First-principles data

With HSE06, we obtain for Al4GaN5 (Immm) a volume of 8.4 Å^3/atom.